Calculated properties

gas-phase dissociation ZnH(tBu)⁺ → ZnH + tBu⁺; ωB97M-V//ωB97X-D3(BJ) (remark: not checked against measurements; unsure, as CCSD(T) disagrees); dissociation energy at 0 K 1.16 eV
gas-phase dissociation HfF4(C2H4)⁺ (in loosely held pieces) → HfF3(C2H4) + F⁺; ωB97M-V//ωB97X-D3(BJ) (remark: not checked against measurements); dissociation energy at 0 K 13.36 eV
dissociation of WOF₂⁻ into WF₂⁻ and O in the gas phase; ωB97M-V//ωB97X-D3(BJ) (remark: not checked against measurements; a ground state's spin is unsure); dissociation energy at 0 K 7.79 eV
gas-phase dissociation CF3CF2CHF2⁺ → n-C3F7 + H⁺, parent molecule: 1,1,1,2,2,3,3-heptafluoropropane; ωB97M-V//ωB97X-D3(BJ) (remark: not checked against measurements); dissociation energy at 0 K 6.06 eV
gas-phase dissociation GeCl4(NMe3)⁺ (in loosely held pieces) → GeCl4⁺ + NMe3; ωB97M-V//ωB97X-D3(BJ) (remark: not checked against measurements); dissociation energy at 0 K 3.93 eV
gas-phase dissociation WO(OMe)⁺ → W(OMe) + O⁺; ωB97M-V//ωB97X-D3(BJ) (remark: not checked against measurements; a ground state's spin is unsure); dissociation energy at 0 K 13.51 eV
the gas-phase dissociation WClBr3⁻ → WClBr2 + Br⁻; ωB97M-V//ωB97X-D3(BJ) (remark: not checked against measurements); dissociation energy at 0 K 2.33 eV
dissociation of gaseous WFCl₂⁺ into WFCl and Cl⁺; ωB97M-V//ωB97X-D3(BJ) (remark: not checked against measurements; includes a large, rough spin-orbit shift; a ground state's spin is unsure); dissociation energy at 0 K 8.72 eV
dissociation of PI₂⁻ into PI⁻ and I in the gas phase; ωB97M-V//ωB97X-D3(BJ) (remark: not checked against measurements); dissociation energy at 0 K 2.61 eV
gas-phase dissociation AsMe2(iPr)⁺ → AsMe(iPr)⁺ + CH3; ωB97M-V//ωB97X-D3(BJ) (remark: not checked against measurements); dissociation energy at 0 K 2.33 eV
dissociation of gaseous IrCl₃⁺ into IrCl₂ and Cl⁺; ωB97M-V//ωB97X-D3(BJ) (remark: not checked against measurements; a ground state's spin is unsure); dissociation energy at 0 K 5.74 eV
gas-phase dissociation RhH(CO)4⁻ (rearranged) → RhH(CO)3⁻ + CO; ωB97M-V//ωB97X-D3(BJ) (remark: not checked against measurements); dissociation energy at 0 K 0.00 eV